GGA-PBEsol predicts that ordered SrSi0.5Ge0.5F (Cm) (remark: doubtful) has a CBM effective mass of 0.29 m0. r2SCAN meta-GGA predicts that Zr4Ru3Rh (Amm2) (remark: doubtful: the cell and its end members may not have kept one structure) has a formation energy referenced to the Cmcm phases of ZrRh and ZrRu of 4.558 meV per atom.